Relaxed structures from a DFT study of perovskite CaTiO3 with 2 Y for Ti and 1 O vacancy in 8 formula units; lowest arrangement found, stress-free

They can include metastable forms, forms that only their symmetry keeps from distorting, and reference structures, such as a clean host or a free molecule. Many lattices were held, and may come from another functional. Learned potentials proposed many of the starting structures, and made any amorphous part.

A crystal, started in the perovskite structure (8 Ca, 23 O, 6 Ti and 2 Y atoms), relaxed in PBEsol with the lattice free:
39
Lattice="7.7403 0.0004 -0.0314 -0.0008 8.0074 -0.0065 -0.0314 -0.0061 7.7104" pbc="T T T"
O 2.287 5.885 -0.003
O 5.507 5.636 0.21
O 1.667 0.07 1.483
O 4.162 2.4 1.529
O 0.044 5.765 1.631
Y 1.891 2.2 1.814
Ti 5.886 1.796 1.924
Ti 1.849 6.099 1.853
Ti 5.695 6.249 1.936
O 6.406 7.994 2.03
O 7.451 2.772 2.107
O 3.964 6.807 2.119
O 2.299 4.367 2.376
O 5.8 5.226 3.483
O 5.442 1.815 3.775
Ca 3.982 3.639 3.82
Ca 0.237 4.27 3.788
O 2.194 1.828 3.929
O 1.575 6.528 3.885
Ca 3.654 0.132 4.025
Ca 0.127 0.337 4.027
O 2.351 4.198 5.347
O -0.013 2.429 5.354
O 6.255 0.02 5.586
Y 5.714 5.903 5.627
Ti 1.934 5.942 5.676
O 3.7 6.641 5.662
Ti 1.744 2.061 5.803
Ti 5.708 1.865 5.857
O 5.414 3.752 5.905
O 1.509 0.252 6.124
O 3.866 1.637 6.097
O 0.097 5.654 6.081
O 1.678 2.83 7.495
Ca 3.692 3.982 7.495
Ca 7.422 3.967 7.605
Ca 7.646 7.711 7.611
Ca 3.456 7.861 7.609
O 6.261 1.737 7.672
